Computed values

When a neutral missing scandium atom in HfMgSc₂ (P4/mmm) (supercell size: 48 atoms) is calculated with optB88-vdW, the density of states within about 0.4 eV of the Fermi energy is 1.085 states/eV per atom.